First-principles data

amorphous indium-gallium oxide (1:1 In:Ga), O atom (neighbours In at 2.16 Å (which has 6 O), In at 2.16 Å (6 O), In at 2.22 Å (5 O), In at 2.32 Å (4 O); 3.7 Å from the defect) at an O vacancy (charge 0; the missing O was bonded to 4 In; nearest metals In at 1.7 Å, In at 2.1 Å, In at 2.5 Å, In at 2.6 Å and Ga at 3.8 Å), broadening width 1 eV, energies corrected to reproduce the experimental peak in ZnO by LAK with a full core hole on r2SCAN geometries (remark: such values missed their lab check; a learned potential made the glass; includes a lasting rearrangement of the glass) -> E_onset (O K-edge, σ = 0.25 Mb) 531.42 eV, O K-edge absorption centroid position in the 528–548 eV window 538.37 eV, 1st peak energy in O K-XANES (of 3 peaks) 533.3 eV, O K-edge absorption peak energy (2nd of 3 peaks) 535.9 eV, E_peak (O K-edge absorption, peak 3 of 3) 541.0 eV
am-InGaZnO₄, O atom (neighbours Ga at 1.83 Å (which has 4 O), Zn at 1.98 Å (4 O), Zn at 2.10 Å (4 O), In at 2.23 Å (6 O)), defect-free, melt-quenched sample 8, broadened by 1 eV, energy scale aligned to the experimental peak of ZnO by r2SCAN with a full core hole (remark: such values missed their lab check; a learned potential made the glass) -> E_onset (O K-edge, σ = 0.25 Mb) 532.20 eV, O K-edge absorption centroid position in the 528–548 eV window 538.74 eV, 1st peak energy in O K-XANES (of 3 peaks) 533.9 eV, O K-edge absorption peak energy (2nd of 3 peaks) 538.0 eV, E_peak (O K-edge absorption, peak 3 of 3) 543.7 eV
amorphous In-Ga-Zn oxide (In:Ga:Zn = 1:3:6), O atom (neighbours Ga at 1.84 Å (which has 4 O), Ga at 1.87 Å (4 O), In at 2.09 Å (5 O)), defect-free, quenched sample 2, 1 eV broadening, energy scale calibrated to ZnO's measured peak by r2SCAN with a full core hole (remark: such values missed their lab check; a learned potential made the glass) -> E_onset (O K-edge, σ = 0.25 Mb) 532.77 eV, O K-edge absorption centroid position in the 528–548 eV window 538.60 eV, 1st peak energy in O K-XANES (of 3 peaks) 534.5 eV, O K-edge absorption peak energy (2nd of 3 peaks) 537.7 eV, E_peak (O K-edge absorption, peak 3 of 3) 546.3 eV
amorphous indium gallium zinc oxide with an atomic ratio of In:Ga:Zn = 2:2:1, O atom (neighbours Ga at 1.84 Å (which has 4 O), Zn at 1.94 Å (4 O), Ga at 1.97 Å (5 O)), defect-free, melt-quenched sample 2, broadened by 1 eV, energy scale aligned to the experimental peak of ZnO by r2SCAN with half a core hole (remark: such values missed their lab check; a learned potential made the glass) -> E_onset (O K-edge, σ = 0.25 Mb) 532.35 eV, O K-edge absorption centroid position in the 528–548 eV window 538.77 eV, 1st peak energy in O K-XANES (of 3 peaks) 534.7 eV, O K-edge absorption peak energy (2nd of 3 peaks) 536.7 eV, E_peak (O K-edge absorption, peak 3 of 3) 539.2 eV
amorphous indium-gallium oxide (3:1 In:Ga), O atom (neighbours Ga at 1.94 Å (which has 6 O), In at 2.06 Å (6 O), In at 2.12 Å (6 O)), defect-free, melt-quenched sample 4, broadened by 1 eV, energy scale aligned to the experimental peak of ZnO by r2SCAN with a full core hole (remark: such values missed their lab check; a learned potential made the glass) -> E_onset (O K-edge, σ = 0.25 Mb) 531.49 eV, O K-edge absorption centroid position in the 528–548 eV window 538.56 eV, 1st peak energy in O K-XANES (of 5 peaks) 533.5 eV, O K-edge absorption peak energy (2nd of 5 peaks) 535.4 eV, E_peak (O K-edge absorption, peak 3 of 5) 537.7 eV, E_peak (O K-edge XAS, peak 4 of 5) 540.3 eV
amorphous In-Ga-Zn oxide (In:Ga:Zn = 1:3:2), O atom (neighbours Zn at 1.94 Å (which has 4 O), In at 2.05 Å (6 O), Zn at 2.07 Å (6 O), Zn at 2.14 Å (5 O)), defect-free, quenched sample 2, 1 eV broadening, energy scale calibrated to ZnO's measured peak by r2SCAN with a full core hole (remark: such values missed their lab check; a learned potential made the glass) -> E_onset (O K-edge, σ = 0.25 Mb) 531.81 eV, O K-edge absorption centroid position in the 528–548 eV window 538.47 eV, 1st peak energy in O K-XANES (of 3 peaks) 535.0 eV, O K-edge absorption peak energy (2nd of 3 peaks) 539.2 eV, E_peak (O K-edge absorption, peak 3 of 3) 546.1 eV
amorphous indium gallium zinc oxide with an atomic ratio of In:Ga:Zn = 5:1:6, O atom (of a hydroxyl; neighbours Zn at 2.01 Å (which has 4 O), In at 2.17 Å (5 O), Zn at 2.32 Å (5 O); H at 0.990 Å; 0.99 Å from the defect) at interstitial H (charge +1; as a hydroxyl; nearest metals Zn at 2.4 Å, Zn at 2.4 Å, In at 2.5 Å, Zn at 2.8 Å and In at 2.9 Å), broadening width 1 eV, energies corrected to reproduce the experimental peak in ZnO by r2SCAN with half a core hole (remark: such values missed their lab check; a learned potential made the glass) -> E_onset (O K-edge, σ = 0.25 Mb) 533.12 eV, O K-edge absorption centroid position in the 528–548 eV window 539.96 eV, 1st peak energy in O K-XANES (of 2 peaks) 537.7 eV, O K-edge absorption peak energy (2nd of 2 peaks) 540.7 eV
amorphous In-Ga-Zn oxide (In:Ga:Zn = 4:2:3), O atom (neighbours In at 2.03 Å (which has 6 O), In at 2.07 Å (5 O), In at 2.08 Å (5 O)), defect-free, quenched sample 1, 1 eV broadening, energy scale calibrated to ZnO's measured peak by r2SCAN with half a core hole (remark: such values missed their lab check; a learned potential made the glass) -> E_onset (O K-edge, σ = 0.25 Mb) 531.29 eV, O K-edge absorption centroid position in the 528–548 eV window 538.79 eV, 1st peak energy in O K-XANES (of 2 peaks) 533.3 eV, O K-edge absorption peak energy (2nd of 2 peaks) 540.2 eV
amorphous indium gallium zinc oxide with an atomic ratio of In:Ga:Zn = 3:1:2, O atom (neighbours In at 2.09 Å (which has 5 O), In at 2.16 Å (6 O), In at 2.19 Å (6 O); 3.59 Å from the defect) at an O vacancy (charge +2; the missing O was bonded to 2 In and 1 Ga; nearest metals Ga at 2.4 Å, In at 2.6 Å, Ga at 3.2 Å, In at 3.3 Å and Zn at 3.4 Å), broadening width 1 eV, energies corrected to reproduce the experimental peak in ZnO by r2SCAN with half a core hole (remark: such values missed their lab check; a learned potential made the glass) -> E_onset (O K-edge, σ = 0.25 Mb) 530.83 eV, O K-edge absorption centroid position in the 528–548 eV window 537.87 eV, 1st peak energy in O K-XANES (of 2 peaks) 533.6 eV, O K-edge absorption peak energy (2nd of 2 peaks) 538.7 eV
amorphous In-Ga-Zn oxide (In:Ga:Zn = 4:1:1), hydroxyl's O at interstitial H (charge +1) by r2SCAN with half a core hole (remark: such values missed their lab check; a learned potential made the glass; some sites aren't minima in HSE06; some sites include a lasting rearrangement of the glass) -> O K-edge XAS leading-edge position at a cross section of 0.25 Mb, averaged across the 5 absorbing atoms each bonded to 3 In, with 1 eV broadening and energies calibrated to the measured ZnO peak 533.25 eV, intensity-weighted mean energy of O K-edge absorption in the 528–548 eV range, averaged over 16 sites, with spectra broadened by 1 eV and calibrated to the measured peak of ZnO 539.97 eV, normalized first moment of the O K-edge XAS over 528–548 eV (1 eV broadening, energy axis aligned to the experimental ZnO peak, lowest of 16 sites) 539.53 eV, centre of gravity of the oxygen K-edge X-ray absorption from 528 to 548 eV, with 1 eV broadening and the energy scale set by the measured ZnO peak, largest of 16 site values 540.50 eV, 1σ scatter in the centre of gravity of the oxygen K-edge absorption among 16 sites 0.26 eV, O K-edge XAS centroid (528–548 eV, 1 eV broadening, calibrated to the measured ZnO peak, averaged over the 3 O sites bonded to 2 In) 539.87 eV
amorphous indium gallium zinc oxide with an atomic ratio of In:Ga:Zn = 10:1:1, O atom (neighbours Ga at 1.90 Å (which has 4 O), In at 2.09 Å (5 O), In at 2.29 Å (6 O), In at 2.29 Å (4 O); 2.69 Å from the defect) at an O vacancy (charge 0; the missing O was bonded to 3 In; nearest metals In at 2.0 Å, In at 2.1 Å, In at 2.3 Å, In at 2.9 Å and Zn at 3.2 Å), broadening width 1 eV, energies corrected to reproduce the experimental peak in ZnO by r2SCAN with half a core hole (remark: such values missed their lab check; a learned potential made the glass; it may ionize in a larger cell) -> E_onset (O K-edge, σ = 0.25 Mb) 531.19 eV, O K-edge absorption centroid position in the 528–548 eV window 538.37 eV, 1st peak energy in O K-XANES (of 3 peaks) 532.2 eV, O K-edge absorption peak energy (2nd of 3 peaks) 535.2 eV, E_peak (O K-edge absorption, peak 3 of 3) 537.0 eV
amorphous indium gallium zinc oxide with an atomic ratio of In:Ga:Zn = 5:1:3, O atom (neighbours Zn at 2.07 Å (which has 4 O), In at 2.13 Å (5 O), In at 2.17 Å (6 O), In at 2.18 Å (6 O)), defect-free, melt-quenched sample 4, broadened by 1 eV, energy scale aligned to the experimental peak of ZnO by r2SCAN with half a core hole (remark: such values missed their lab check; a learned potential made the glass) -> E_onset (O K-edge, σ = 0.25 Mb) 531.50 eV, O K-edge absorption centroid position in the 528–548 eV window 538.41 eV, 1st peak energy in O K-XANES (of 4 peaks) 533.4 eV, O K-edge absorption peak energy (2nd of 4 peaks) 535.3 eV, E_peak (O K-edge absorption, peak 3 of 4) 538.8 eV, E_peak (O K-edge XAS, peak 4 of 4) 540.4 eV